Calculations on B on Ge's site in Sr3GeO (space group Pnma) with r2SCAN+rVV10 with HSE06 band edges yield an acceptor ionization energy (0/-) of 0.33 eV and an E_c − ε(0/-) of 0.41 eV.

With r2SCAN with HSE06 band edges, we obtain for the La vacancy in La3Mo4O16F (space group P-1, triclinic) (2i site at (0.11, 0.16, 0.24)) an ε(2+/+) − E_v of 1.16 eV, an E_c − ε(2+/+) of 3.93 eV, an ε(+/3-) − E_v of 2.02 eV and an E_c − ε(+/3-) of 3.07 eV.

Calculations on Mg on Cu's site in Cu2CdGeTe4 (space group I-42m) with HSE06 yield an ε(+/0) − E_v of 0.67 eV and a donor ionization energy (+/0) of 0.02 eV.

With r2SCAN with HSE06 band edges, we obtain for Fe on Nb's site in GaNbO4 (space group C2/m) an ε(+/0) − E_v of 1.26 eV, a donor ionization energy (+/0) of 3.86 eV, an acceptor ionization energy (0/-) of 2.19 eV, an E_c − ε(0/-) of 2.93 eV, an ε(-/2-) − E_v of 2.64 eV and an E_c − ε(-/2-) of 2.48 eV.

Calculations on antisite Te on the Si sublattice in Al2SiTe (space group I-42d, tetragonal) with HSE06 (remark: further charges may be stable) yield an ε(2+/+) − E_v of 1.44 eV, an E_c − ε(2+/+) of 0.14 eV, an ε(+/0) − E_v of 1.55 eV and a donor ionization energy (+/0) of 0.03 eV.

With DD-RSH-CAM, we obtain for a H interstitial in ordered Mg0.5Zn0.5O (space group P3m1, trigonal) an ε(+/-) − E_v of 5.04 eV and an E_c − ε(+/-) of 0.40 eV.

Calculations on Al on Mg's site in CaMg3SiN4 (space group I41/a) (site 16f at 0.03 0.09 0.56) with r2SCAN with HSE06 band edges yield an ε(+/0) − E_v of 3.53 eV and a donor ionization energy (+/0) of 0.17 eV.

With DD-RSH-CAM, we obtain for Bi substituting for S in 2H-WS2 an acceptor ionization energy (0/-) of 0.30 eV and an E_c − ε(0/-) of 1.32 eV.

With r2SCAN with HSE06 band edges, we obtain for B on C's site in 10H-SiC (space group P3m1) (site 1a at 0 0 0.48) an ε(+/0) − E_v of 0.43 eV, a donor ionization energy (+/0) of 2.47 eV, an acceptor ionization energy (0/-) of 1.09 eV and an E_c − ε(0/-) of 1.81 eV. In the lab, SiC (phase not stated) shows a defect level above the valence band of 350 meV, or 0.35 eV (for B, acceptor, activation energy at low doping) and a defect level above the valence band of 0.35 eV (for B, shallow boron acceptor).

With DD-RSH-CAM, we obtain for O vacancy in Bi2O2Se (space group I4/mmm) (remark: further charges may be stable) an ε(2+/+) − E_v of 1.03 eV, an E_c − ε(2+/+) of 0.00 eV, an ε(+/0) − E_v of 1.03 eV and a donor ionization energy (+/0) of 0.00 eV.

Calculations on Ga vacancy in Sr2ScGaO5 (space group Ima2) with r2SCAN with HSE06 band edges (remark: further charges may be stable) yield an ε(3+/2+) − E_v of 0.03 eV, an E_c − ε(3+/2+) of 4.47 eV, an ε(2+/+) − E_v of 0.24 eV, an E_c − ε(2+/+) of 4.27 eV, an ε(+/0) − E_v of 0.82 eV and a donor ionization energy (+/0) of 3.68 eV.

With r²SCAN, we obtain for Si on Hf's site next to interstitial O in monoclinic HfO2 (space group P21/c) (remark: some electrons of Si_Hf–O_i(-4) may be the host's own; Si_Hf–O_i(-4) may not be converged) an ε(2-/4-) − E_v of 4.61 eV.